Q: What does HSE06 on r2SCAN geometries give for a Zn atom (bonded to 4 O; 2.47 Å from the defect) at an O vacancy (charge +2; the missing O was bonded to 1 Ga and 2 Zn; nearest metals Zn at 1.8 Å, Ga at 2.4 Å, Zn at 2.5 Å, Zn at 2.7 Å and Ga at 2.8 Å) in amorphous InGaZnO_x (In/Ga/Zn molar ratio 1/3/6) (remark: such values missed their lab check; a learned potential made the glass; includes a lasting rearrangement of the glass)?
A: The C_Q(⁶⁷Zn) is -31.6 MHz.

Task: estimate the DFT (r2SCAN) result for a Zn atom (bonded to 4 O; to 5 O without the defect; 3.87 Å from the defect) at an O vacancy holding one H (charge -1; as H on metal; the missing O was bonded to 4 Zn; nearest metals Zn at 1.7 Å, Zn at 1.8 Å, Zn at 2.3 Å, Zn at 3.2 Å and Zn at 3.4 Å) in amorphous indium zinc oxide with an atomic In:Zn ratio of 1:2 (remark: such values missed their lab check; a learned potential made the glass; it may ionize in a larger cell; metals trap two of the electrons, and in HSE06 such forms are almost never as stable as charge +1; includes a lasting rearrangement of the glass; the sign means little, as η is near 1).
Answer: C_Q(⁶⁷Zn) 10.5 MHz and quadrupolar asymmetry parameter η_Q 0.97

Q: What does HSE06 on r2SCAN geometries give for a Zn atom (bonded to 4 O at 1.93 to 2.09 Å) in amorphous indium zinc oxide with an atomic In:Zn ratio of 1:5 (defect-free, melt-quenched sample 4) (remark: such values missed their lab check; a learned potential made the glass)?
A: The C_Q(⁶⁷Zn) is -26.4 MHz.

Q: What does DFT (r2SCAN) give for a Zn atom (bonded to 5 O at 1.89 to 2.41 Å) in amorphous InGaZnO_x (In/Ga/Zn molar ratio 2/1/3) (defect-free, melt-quenched sample 4) (remark: such values missed their lab check; a learned potential made the glass)?
A: The C_Q(⁶⁷Zn) is -22.0 MHz and the quadrupolar asymmetry parameter η_Q is 0.89.

Task: estimate the LAK on r2SCAN geometries result for a Zn atom (bonded to 4 O; 3.60 Å from the defect) at an O vacancy holding two H (charge 0; as two H on metals; the missing O was bonded to 1 Ga and 3 Zn; nearest metals Ga at 1.8 Å, Zn at 2.1 Å, Zn at 2.2 Å, Zn at 3.1 Å and Zn at 3.2 Å) in amorphous gallium zinc oxide with an atomic Ga:Zn ratio of 1:2 (remark: such values missed their lab check; a learned potential made the glass; includes a lasting rearrangement of the glass).
Answer: C_Q(⁶⁷Zn) -17.4 MHz

Q: What does DFT (r2SCAN) give for a Zn atom (bonded to 4 O at 1.94 to 2.02 Å) in amorphous gallium zinc oxide with an atomic Ga:Zn ratio of 1:1 (defect-free, melt-quenched sample 8) (remark: such values missed their lab check; a learned potential made the glass)?
A: The C_Q(⁶⁷Zn) is -13.0 MHz and the quadrupolar asymmetry parameter η_Q is 0.66.

Q: What does DFT (r2SCAN) give for a Zn atom (bonded to 4 O and 1 H; to 4 O without the defect; 1.79 Å from the defect) at an O vacancy with one H 2.4 Å away (charge -1; as H on metal; the missing O was bonded to 1 In and 3 Zn; the metals nearest to the vacant site are In at 1.7 Å, Zn at 1.8 Å, Zn at 2.0 Å, Zn at 2.3 Å and In at 3.3 Å) in amorphous indium zinc oxide with an atomic In:Zn ratio of 1:3 (remark: such values missed their lab check; a learned potential made the glass; it may ionize in a larger cell; metals trap two of the electrons, and in HSE06 such forms are almost never as stable as charge +1)?
A: The C_Q(⁶⁷Zn) is 29.8 MHz and the quadrupolar asymmetry parameter η_Q is 0.43.

Q: What does DFT (r2SCAN) give for a Zn atom (bonded to 4 O at 1.94 to 2.02 Å) (the higher in coupling of 2 such) in amorphous gallium zinc oxide with an atomic Ga:Zn ratio of 1:5 (defect-free, melt-quenched sample 6) (remark: such values missed their lab check; a learned potential made the glass)?
A: The C_Q(⁶⁷Zn) is 13.6 MHz and the quadrupolar asymmetry parameter η_Q is 0.47.